Calculated properties

With HSE06, we obtain for niobium on the silicon site (Nb(Si)) in zircon-type ZrSiO4 (remark: this method missed its lab check) a highest stable charge of 1 e and a lowest stable charge of -1 e.
With transition-state theory on optB88-vdW//r2SCAN+rVV10 (no better than guessing on published processes), we obtain for the initial uptake of tetrakis(tert-butoxo)hafnium with no inhibitor on bare Cu(111) surface relative to amorphous HfO2 with 6.7 OH nm⁻² (precursor pressure of 10 Pa) (remark: r2SCAN+rVV10 missed its lab check on sticking probabilities; first steps on ideal surfaces, not a film's selectivity; one patch of a glass that a learned potential made; this approach missed its lab check on selectivity) a log10 of the uptake rate on Cu(111) over that on HfO2 (150 °C) of -0.5.